Computed values

We ran HSE06+SOC on holes in K2SnAs2S6 (P-3) and found that its S (600 K, doping 1e+18 cm⁻³) is 764 uV/K, its S (600 K, doping 1e+19 cm⁻³) is 566 uV/K, its S (600 K, doping 1e+20 cm⁻³) is 367 uV/K and its S (600 K, doping 1e+21 cm⁻³) is 168 uV/K. When conduction electrons in Li2PdO2 (Immm, #71) is calculated with r2SCAN+SOC, the S (600 K, doping 1e+18 cm⁻³) is -682 uV/K, the S (600 K, doping 1e+19 cm⁻³) is -484 uV/K, the S (600 K, doping 1e+20 cm⁻³) is -289 uV/K and the S (600 K, doping 1e+21 cm⁻³) is -120 uV/K. We ran HSE06+SOC on mobile holes (h⁺) in BiAs2S4 (P1, #1) and found that its S (600 K, doping 1e+18 cm⁻³) is 650 uV/K, its S (600 K, doping 1e+19 cm⁻³) is 453 uV/K, its S (600 K, doping 1e+20 cm⁻³) is 262 uV/K and its S (600 K, doping 1e+21 cm⁻³) is 95 uV/K. We ran HSE06+SOC on mobile holes (h⁺) in Zn2SeS (P-4m2, #115) and found that its S (600 K, doping 1e+18 cm⁻³) is 615 uV/K, its S (600 K, doping 1e+19 cm⁻³) is 418 uV/K, its S (600 K, doping 1e+20 cm⁻³) is 236 uV/K and its S (600 K, doping 1e+21 cm⁻³) is 102 uV/K. We ran HSE06+SOC on mobile holes (h⁺) in Ag2CdSnTe4 (I-42m, #121) and found that its S (600 K, doping 1e+18 cm⁻³) is 401 uV/K, its S (600 K, doping 1e+19 cm⁻³) is 332 uV/K, its S (600 K, doping 1e+20 cm⁻³) is 163 uV/K and its S (600 K, doping 1e+21 cm⁻³) is 59 uV/K. We ran HSE06+SOC on conduction electrons in terlinguaite (Hg2OCl) and found that its S (600 K, doping 1e+18 cm⁻³) is -687 uV/K, its S (600 K, doping 1e+19 cm⁻³) is -488 uV/K, its S (600 K, doping 1e+20 cm⁻³) is -291 uV/K and its S (600 K, doping 1e+21 cm⁻³) is -102 uV/K. When holes in ZrS2 (R-3m) is calculated with HSE06+SOC, the S (600 K, doping 1e+18 cm⁻³) is 656 uV/K, the S (600 K, doping 1e+19 cm⁻³) is 458 uV/K, the S (600 K, doping 1e+20 cm⁻³) is 261 uV/K and the S (600 K, doping 1e+21 cm⁻³) is 97 uV/K. When conduction electrons in FePSe (P21/c, #14) is calculated with r2SCAN+SOC (remark: The undoped crystal's own electrons and holes change the coefficient by 10 μV/K or more up to 10¹⁹ per cm³ at 900 K, and the second set's often at heavier doping and lower temperature too. Those values hang on the gap, and on giving electrons and holes the same relaxation time. r2SCAN usually makes a gap too narrow), the S (600 K, doping 1e+18 cm⁻³) is -841 uV/K, the S (600 K, doping 1e+19 cm⁻³) is -643 uV/K, the S (600 K, doping 1e+20 cm⁻³) is -445 uV/K and the S (600 K, doping 1e+21 cm⁻³) is -248 uV/K. When conduction electrons in Y2SeS2 (Immm, #71) is calculated with HSE06+SOC, the S (600 K, doping 1e+18 cm⁻³) is -521 uV/K, the S (600 K, doping 1e+19 cm⁻³) is -326 uV/K, the S (600 K, doping 1e+20 cm⁻³) is -153 uV/K and the S (600 K, doping 1e+21 cm⁻³) is -74 uV/K. We ran HSE06 on conduction electrons in RbDyS2 (R-3m, #166) and found that its S (600 K, doping 1e+18 cm⁻³) is -617 uV/K, its S (600 K, doping 1e+19 cm⁻³) is -420 uV/K, its S (600 K, doping 1e+20 cm⁻³) is -228 uV/K and its S (600 K, doping 1e+21 cm⁻³) is -78 uV/K. When conduction electrons in BaAg2GeSeS3 (Cm, #8) is calculated with r2SCAN+SOC (remark: The undoped crystal's own electrons and holes change the coefficient by 10 μV/K or more up to 10¹⁸ per cm³ at 900 K, and the second set's often at heavier doping and lower temperature too. Those values hang on the gap, and on giving electrons and holes the same relaxation time. r2SCAN usually makes a gap too narrow. HSE06 gives these bands a gap of 1.44 eV), the S (600 K, doping 1e+18 cm⁻³) is -394 uV/K, the S (600 K, doping 1e+19 cm⁻³) is -205 uV/K and the S (600 K, doping 1e+20 cm⁻³) is -74 uV/K. We ran r2SCAN+SOC on conduction electrons in SrCaSb (I4/mmm, #139) (remark: The undoped crystal's own electrons and holes change the coefficient by 10 μV/K or more up to 10¹⁸ per cm³ at 300 K, up to 10¹⁹ at 600 K and up to 10²⁰ at 900 K, and the second set's often at heavier doping and lower temperature too. Those values hang on the gap, and on giving electrons and holes the same relaxation time. r2SCAN usually makes a gap too narrow. HSE06 gives these bands a gap of 0.59 eV) and found that its S (600 K, doping 1e+18 cm⁻³) is -241 uV/K, its S (600 K, doping 1e+19 cm⁻³) is -290 uV/K, its S (600 K, doping 1e+20 cm⁻³) is -259 uV/K and its S (600 K, doping 1e+21 cm⁻³) is -91 uV/K.